Calculated properties

rev-vdW-DF2 gives an ordered monolayer of the phosphonic acid C18H39O3P (R-PO(OH)2 → RPO3H* + H*, R = octadecyl, H* on a surface anion) on bare (101)-oriented anatase TiO₂ substrate (5.17 molecules per nm², 2 per cell) (remark: this kind of calculation missed its lab check; protons moved, so the layer isn't quite the equation's product) a SAM thickness (uncoated surface's top atom to molecules' top atom, H atoms excluded) of 23.4 Å.